At the HSE06 level, Ge_{Y} in C-type Y₂O₃ (in its lowest form at each charge) (remark: not checked against measurements) shows a charge-state +1 relaxation volume, Fermi level pinned to the valence band edge of -9.9 Å3, an Ω_rel for q = +1 with E_F at the conduction-band minimum of -5.2 Å3, a biaxial strain coefficient of the defect formation energy ((001) plane, tensile positive), lowest value over all orientations, charge state +1, Fermi energy at the valence-band edge of 59 meV/%, a (dE_f/dε_∥)_max over orientations, (001) biaxial strain, tension positive, q = +1, E_F = E_VBM of 114 meV/%, a strain derivative of the defect formation energy for uniaxial stress along [110] (tensile strain positive), charge state +1, E_F at the VBM, minimum over defect orientations of -6 meV/% and a maximum strain derivative of the defect formation energy over orientations, uniaxial tension along [110], charge state +1, Fermi level at the VBM of 53 meV/%.

According to HSE06, Hf on Al's site next to O on N's site in wurtzite AlN (P63mc) (in its lowest form at each charge) (remark: not checked against measurements) has a hydrostatic strain-induced shift in formation energy for charge state q = +1 at ΔV/V = -1.5%, with E_F at the valence band maximum of 170 meV, a hydrostatic strain-induced shift in formation energy for charge state q = +1 at ΔV/V = +1.5%, with E_F at the valence band maximum of -166 meV, a change in defect formation energy at -2% biaxial strain in the (001) plane for charge state +1, with the Fermi level at the VBM of 199 meV, a change in defect formation energy at +2% biaxial strain in the (001) plane for charge state +1, with the Fermi level at the VBM of -242 meV, a formation energy at -1% strain under [100] uniaxial stress relative to the unstrained crystal, charge state +1, energetically most favourable orientation, Fermi level at the valence band maximum of 14 meV and a formation energy at +1% strain under [100] uniaxial stress relative to the unstrained crystal, charge state +1, energetically most favourable orientation, Fermi level at the valence band maximum of -54 meV.

At the HSE06 on r2SCAN geometries level, an O atom (bonded to 4 In at 2.13 to 2.29 Å) in amorphous mixed oxide of indium, gallium and zinc in the atomic proportions 5:1:6 (defect-free, quenched sample 4) (remark: such values missed their lab check; a learned potential made the glass) shows an oxygen-17 quadrupolar coupling C_Q of 3.84 MHz.

According to transition-state theory on HSE06-D3(BJ)//r2SCAN+rVV10 with a ωB97M-V cluster correction, the etch step (*Si)(*SiH)2Si(OH) + H2O(g) → (*SiH)2Si(OH)2 + *SiH (H2O breaking the Si-Si back bond) on Si(110) surface with each topmost Si atom bonded to one H atom (1.25 nm² cell) (remark: r2SCAN+rVV10 missed its lab check on barriers) has a decadic logarithm of the barrier-crossing frequency per vacant site in s⁻¹ from the gas at 1 Torr and 25 °C of -17.2, a decadic logarithm of the barrier-crossing frequency per vacant site in s⁻¹ from the gas at 1 Torr and 250 °C of -8.7, a decadic logarithm of the barrier-crossing frequency per vacant site in s⁻¹ from the gas at 1 Torr and 600 °C of -4.1, a log base 10 of the per-second reaction rate constant of the adsorbed species at 25 °C of -12.4, a log base 10 of the per-second reaction rate constant of the adsorbed species at 250 °C of -1.9 and a log base 10 of the per-second reaction rate constant of the adsorbed species at 600 °C of 3.6.